{"formula": "Ca2AlTaO6", "sg": "Fm-3m", "xc": "SG4", "elastic constant C44 [GPa]": 103.7, "Poisson's ratio (Hill average)": 0.256, "longitudinal speed of sound in a polycrystal [km/s]": 7.684, "transverse speed of sound in a polycrystal [km/s]": 4.404, "elastic Debye temperature [K]": 649.7}
{"formula": "MgGa2GeN4", "sg": "I-42m", "xc": "PET-OMAD-S (machine-learned potential)", "elastic constant C44 [GPa]": 130.6, "Poisson's ratio (Hill average)": 0.278, "longitudinal speed of sound in a polycrystal [km/s]": 7.328, "transverse speed of sound in a polycrystal [km/s]": 4.062, "elastic Debye temperature [K]": 595.7}
{"formula": "YInSe3", "sg": "R3m", "xc": "MACE-MPA-0+D3(BJ) (machine-learned potential)", "elastic constant C44 [GPa]": 12.20, "Poisson's ratio (Hill average)": 0.296}
{"formula": "Te2As2Se", "sg": "R-3m", "xc": "PBEsol+D3", "elastic constant C44 [GPa]": 42.28, "Poisson's ratio (Hill average)": 0.245}
{"formula": "RuPtGa2", "sg": "P4/mmm", "xc": "PET-OMat-S (machine-learned potential)", "elastic constant C44 [GPa]": 65.62, "Poisson's ratio (Hill average)": 0.332, "longitudinal speed of sound in a polycrystal [km/s]": 4.672, "transverse speed of sound in a polycrystal [km/s]": 2.344, "elastic Debye temperature [K]": 321.5}
{"formula": "TiNb2Au9", "sg": "P-3m1", "xc": "MACE-MPA-0 (machine-learned potential)", "elastic constant C44 [GPa]": 18.46, "Poisson's ratio (Hill average)": 0.429, "longitudinal speed of sound in a polycrystal [km/s]": 3.393, "transverse speed of sound in a polycrystal [km/s]": 1.194, "elastic Debye temperature [K]": 153.6}
{"formula": "Na2CaSiSe4", "sg": "I-42m", "xc": "N12", "elastic constant C44 [GPa]": 0.21}
{"formula": "MgAsSe3", "sg": "R-3", "xc": "MACE-MPA-0+D3(BJ) (machine-learned potential)", "elastic constant C44 [GPa]": 8.14, "highest zone-centre vibration of the computed cell [cm⁻¹]": 286.8, "Poisson's ratio (Hill average)": 0.272}
{"formula": "NaLiGeF6", "sg": "P312", "xc": "PET-MAD-S 1.6 (machine-learned potential)", "elastic constant C44 [GPa]": 22.79, "Poisson's ratio (Hill average)": 0.252, "longitudinal speed of sound in a polycrystal [km/s]": 4.548, "transverse speed of sound in a polycrystal [km/s]": 2.619, "elastic Debye temperature [K]": 380.2}
{"formula": "Mo3W3Pt2", "sg": "R32", "xc": "DFT (PBEsol)", "elastic constant C44 [GPa]": 153.1, "Poisson's ratio (Hill average)": 0.352, "longitudinal speed of sound in a polycrystal [km/s]": 5.138, "transverse speed of sound in a polycrystal [km/s]": 2.456, "elastic Debye temperature [K]": 330.8}
{"formula": "In3Ga2Sb5", "sg": "I-4m2", "xc": "PET-OMAD-S (machine-learned potential)", "elastic constant C44 [GPa]": 29.80, "Poisson's ratio (Hill average)": 0.283, "Vickers hardness (empirical estimate) [GPa]": 3.385, "longitudinal speed of sound in a polycrystal [km/s]": 3.623, "transverse speed of sound in a polycrystal [km/s]": 1.992, "elastic Debye temperature [K]": 207.9}
{"formula": "AgCu2I4", "sg": "I-4", "xc": "PET-OMat-S (machine-learned potential)", "elastic constant C44 [GPa]": 9.12, "Poisson's ratio (Hill average)": 0.326, "longitudinal speed of sound in a polycrystal [km/s]": 2.173, "transverse speed of sound in a polycrystal [km/s]": 1.105, "elastic Debye temperature [K]": 114.8}